First-principles data

a-InGaZnO4 (cooling rate 270 K/ps), Ga atom (bonded to 4 O; 3.81 Å from the defect) at an O vacancy holding one H (charge +1; as H on metal; the missing O was bonded to 2 In and 2 Zn; nearest metals Zn at 1.7 Å, Zn at 2.0 Å, In at 2.1 Å, In at 3.0 Å and In at 3.5 Å) by r2SCAN (remark: such values missed their lab check; a learned potential made the glass) → quadrupole coupling C_Q of ⁷¹Ga -18.5 MHz, field-gradient asymmetry η 0.64
methylated amorphous SiO2 (a model of SiOCH), with 2.8 Si-CH3 and 1.4 OH per nm², carrying the product of O-H* + Ru(C6H6)(chd) → O-Ru(C6H6)(chd·H)*, reaction Ru(C6H6)(chd·H)* + H2 → RuH(C6H6)* + chd·H2, 1.45 nm² of surface per supercell by ωB97M-V//r2SCAN+rVV10 (remark: not checked against measurements; one patch of a glass that a learned potential made; the slab may have a lower form) → reaction energy (from the separated reactants to the adsorbed products) -0.59 eV, reaction energy (from the separated reactants to the separated products) 0.81 eV, reaction energy (from the separated reactants to the separated products, with the surface annealed) 0.55 eV, desorption energy of the gaseous product 1.41 eV
monoclinic zirconium(IV) oxide (space group #14), Cl-for-O substitution adjacent to a vacancy on the O sublattice (Cl_O–V_O), charge -2, spin 1/2, on the O site with 4 Zr at a mean 2.21 Å and the O site with 3 Zr at a mean 2.09 Å, about C1 symmetry, nucleus: Zr with 6 O at 2.10 to 2.30 Å, with the most spin by PBEsol on HSE06 geometries → net spin on the atom (in its Voronoi cell) 0.173 electrons
one added water molecule (whole or as two hydroxyls) in amorphous In-Ga oxide (In:Ga = 3:1), at a site beside a void where it rests at charge 0 as two hydroxyls, with O bonded to In at 2.15 Å, In at 2.24 Å, In at 2.39 Å, and O bonded to In at 2.24 Å, In at 2.27 Å by HSE06 (remark: a learned potential made the glass; not checked against measurements, and a related check on crystals missed; one site in one model) → energy as two hydroxyls less that as the whole molecule -0.29 eV